Formula  Space group  System  Theory  Result
rhombohedral HgPbO3  R32, #155  +2% biaxial strain in the (0001) plane  PBEsol  strain-induced change in total energy 7.534 meV/atom; average in-plane stress (tensile positive) 4.030 GPa
α-TiO  C2/m, #12  -  r²SCAN  d_min(O–first shell) 1.987 Å; maximum distance from O to its first-shell neighbors 2.144 Å
tetragonal In3P2As  I-4m2, #119  -  LDA  density 5.189 g/cm3; mean nearest-neighbor separation 2.545 Å; cell length a 4.173 Å; cell parameter along the c axis 17.69 Å; mean distance d_avg of the 4 nearest atoms from the In site 2.555 Å
trigonal Ti2HfCN2  P-3m1, #164  -  BLYP  ΔH_f -1.5 eV atom⁻¹